Crystal	Symmetry	Case	Method	Remark	Result
CH2CC/Mo(321)	-	-	RPBE//rev-vdW-DF2	the same calculation in rev-vdW-DF2 missed its lab check	ΔE_form (ref. CH4(g) and H2(g)) 3.10 eV
F on O's site in amorphous InGaZnO4 of low density (5.53 g/cm³)	-	at an O site originally bonded to Zn at 2.07 Å, In at 2.09 Å, In at 2.15 Å, Zn at 2.17 Å, Fermi level at the conduction band minimum, against ½F2 and ½O2	DD-PBE0	a learned potential made the glass; not checked against measurements; one site in one model	formation energy in charge state +1 -0.47 eV
CH2C(C)CC(CH)CH2/Ru(10-15)	-	-	optB88-vdW//rev-vdW-DF2	the same calculation in rev-vdW-DF2 missed its lab check	ΔE_form (ref. CH4(g) and H2(g)) 6.21 eV
atomic Cu adsorbed on Al-terminated θ-CuAl2(001) precovered with 4.1 CH3 per nm²	-	1.46 nm² cell	RPBE//rev-vdW-DF2	the same calculation in rev-vdW-DF2 missed its lab check on clean surfaces; the surface itself rearranges; an adsorbed atom has sunk below the surface	E_form relative to bulk Cu -0.20 eV; adsorption energy relative to that on the clean surface (positive = destabilized) -0.52 eV
RhHF5/Rh(111)	-	-	r2SCAN+rVV10//rev-vdW-DF2	the same calculation in rev-vdW-DF2 missed its lab check; the slab's lower magnetic state isn't used	formation energy E_f with respect to solid rhodium and gaseous HF and H2 1.27 eV
Ti(CH2)(CH3)Cp2 adsorbed on Al-terminated Al3Ti(110)	-	-	optB88-vdW//rev-vdW-DF2	the same calculation in rev-vdW-DF2 missed its lab check	formation energy E_f with respect to solid titanium and gaseous CH4 and H2 10.49 eV
Ir(acac) adsorbed on Ir(111)	-	acac: acetylacetonate	rev-vdW-DF2	this method missed its lab check	formation energy (reference phases: Ir(s), CH4(g), H2O(g), H2(g)) 5.50 eV
IrO2	P42/mnm	neutral Ir vacancy	RPBE on r2SCAN geometries	not checked against measurements	formation energy referenced to bulk Ir 2.20 eV